Simulation summary

formula & symmetry & case & theory & remark & result \\
\hline
baddeleyite (O$_{2}$Zr) & - & Sn$_{\mathrm{Zr}}$ center, overall spin moment 1 μB when the defect charge is +1, 0 μB when it is 0 & DD-r²SCAN + one-dimensional multiphonon theory with HSE06 coupling & the carrier changes its orbital on the way; the host also self-traps holes; from an extrapolated curve; near or past the s-wave limit, so it only shows fast capture; such values missed their lab check badly, and real capture can be far faster & direct multiphonon-emission cross section for valence-band hole capture at 300 K, q = 0 2.2e-14 cm² \\
hexagonal GaN & - & nearest-neighbor P$_{\mathrm{N}}$–Sc$_{\mathrm{Ga}}$ pair, overall spin moment 1 μB when the defect charge is +1, 0 μB when it is 0 & HISS + one-dimensional multiphonon theory with HSE06 coupling & the pair isn't bound at some charges; such values missed their lab check badly, and real capture can be far faster & direct multiphonon-emission cross section for valence-band hole capture at 300 K, q = 0 2.9e-16 cm² \\
monoclinic HfO$_{2}$ & P2$_{1}$/c, No. 14 & nearest-neighbor N$_{\mathrm{O}}$–Ta$_{\mathrm{Hf}}$ pair, O site in a shell of 4 Hf, mean radius 2.20 Å, charge states -1 and -2 with net moments of 1 μB and 2 μB respectively & DD-r²SCAN + one-dimensional multiphonon theory with HSE06 coupling & the pair isn't bound at some charges; such values missed their lab check badly, and real capture can be far faster & σ$_{n}$(T = 300 K) for direct multiphonon capture of an electron at a defect of charge -1 1.3e-17 cm² \\
α-Al$_{2}$O$_{3}$ & R-3c, No. 167 & Mo$_{\mathrm{i}}$ center, overall spin moment 1 μB when the defect charge is +1, 0 μB when it is 0 & HISS + one-dimensional multiphonon theory with HSE06 coupling & other routes probably dominate; depends on where the coupling is taken; such values missed their lab check badly, and real capture can be far faster & σ$_{n}$(T = 300 K) for direct multiphonon capture of an electron at a defect of charge +1 7.7e-19 cm² \\
4H-CSi & - & nearest-neighbor Ge$_{\mathrm{Si}}$–V$_{\mathrm{C}}$ pair, Si_h–C_k site pair, total magnetization 1 μ_B (q = -1) and 0 μ_B (q = -2) & HISS + one-dimensional multiphonon theory with HSE06 coupling & depends on where the coupling is taken; such values missed their lab check badly, and real capture can be far faster & σ$_{n}$(T = 300 K) for direct multiphonon capture of an electron at a defect of charge -1 6.8e-19 cm² \\
α-quartz SiO2 & P3221 & C on O's site next to a vacancy of O, net spin 2 μB at charge 0 and 1 μB at charge -1 & r²SCAN + one-dimensional multiphonon theory with HSE06 coupling & the spin is unsure; a lower electronic state was found; from an extrapolated curve; such values missed their lab check badly, and real capture can be far faster & σ$_{n}$(T = 300 K) for direct multiphonon capture of an electron at a defect of charge 0 1.6e-21 cm² \\
bixbyite In$_{2}$O$_{3}$ & Ia-3, No. 206 & Re$_{\mathrm{In}}$ center, In site, CN = 6 (O), d$_{avg}$ = 2.18 Å, M = 2 μB (q = +2), 3 μB (q = +1), metastable at q = +2 & HSE06 + one-dimensional multiphonon theory & the host also self-traps holes; from an extrapolated curve; the repulsion is overstated; depends on where the coupling is taken; such values missed their lab check badly, and real capture can be far faster & direct multiphonon-emission cross section for valence-band hole capture at 300 K, q = +1 3e-23 cm²; direct multiphonon-emission cross section for valence-band hole capture at 450 K, q = +1 4.9e-22 cm²; C$_{p}$ (300 K, direct multiphonon capture, defect charge q = +1 before capture) 1.5e-16 cm³/s; thermal activation energy of σ$_{p}$ near 300 K, hole capture by the defect in charge state +1 0.18 eV \\
anatase (O$_{2}$Ti) & - & N$_{\mathrm{O}}$ center, net spin moment: 1 μB for charge +2, 0 μB for charge +1, metastable defect configuration for charge +2 & r²SCAN + one-dimensional multiphonon theory with HSE06 coupling & one charge is never the lowest (negative U); other routes probably dominate; such values missed their lab check badly, and real capture can be far faster & σ$_{n}$(T = 300 K) for direct multiphonon capture of an electron at a defect of charge +2 6.3e-17 cm² \\